Computed values

FeSi-type ruthenium monosilicide (001), 7.0 Å thin film by PBEsol => surface energy γ 2.45 J m-2
ordered W0.5Mo0.5S0.5Te1.5 in Cm, two-dimensional structure, 1 ML by HSE06@PBE => calculated bandgap energy 1.66 eV